We ran r2SCAN+rVV10 on the band of the antisymmetric Hf-O stretch of OH bonded to two Hf (mixed with the Hf-O stretch of O bonded to two Hf; the lower in wavenumber of 2 such; 2 modes per cell) at the reacting site after the step O-HfCl3* + H2O → O-HfCl2(OH)* + HCl (earlier: HfCl4 binds at O-H and loses Cl as HCl) on amorphous HfO2 with 6.7 OH per nm² (1.2 nm² cell) (remark: such values missed their lab check in r2SCAN+rVV10; one small patch, and a learned potential made the glass; the product may have lower forms; less sure, as it couples to atoms that were held) and found that its ν̃_harm of the band's lowest-wavenumber component is 417 cm⁻¹ and its highest harmonic frequency in the band is 444 cm⁻¹.
When the (001) surface of NbAs (I41md) (NbAs-type structure, 17.6 Å slab, relaxed in the 1×1 cell, cut between atomic planes 1.97 Å apart, with Nb outermost on one side and As on the other, on the side cut with As outermost, for the outermost As atom) is calculated with DFT-r2SCAN (remark: r2SCAN probably overstates the clean faces' magnetism; the clean faces are a reconstruction, which may need heat to form), the out-of-plane displacement Δz from the bulk site (positive outward) is 0.04 Å, the displacement parallel to the surface from the ideal bulk site is 0.00 Å, the net Bader charge is -0.86 e and the minimum As-Nb distance is 2.64 Å.